First-principles data

- Ag$_2$HgBr$_3$Cl (Cm): r2SCAN+SOC energy separation of the spin-split valence bands 36 meV, conduction-band spin splitting 0.00 meV, conduction-band spin-splitting constant α 0.06 eV Å
- Suzuki-type Li$_6$MgCl$_8$ (Fm$\bar{3}$m): r2SCAN+SOC energy separation of the spin-split valence bands 0.00 meV, valence-band spin-splitting coefficient α 0.00 eV Å, conduction-band spin splitting 0.00 meV, conduction-band spin-splitting constant α 0.00 eV Å
- C$_2$H$_6$AuO$_2$PS$_2$ (P$\bar{1}$): r2SCAN+SOC energy separation of the spin-split valence bands 0.00 meV, valence-band spin-splitting coefficient α 0.00 eV Å, conduction-band spin splitting 0.00 meV, conduction-band spin-splitting constant α 0.00 eV Å
- Rb$_3$K$_3$PbBr$_8$ (R$\bar{3}$m): r2SCAN+SOC energy separation of the spin-split valence bands 0.00 meV, valence-band spin-splitting coefficient α 0.00 eV Å, conduction-band spin splitting 0.00 meV, conduction-band spin-splitting constant α 0.00 eV Å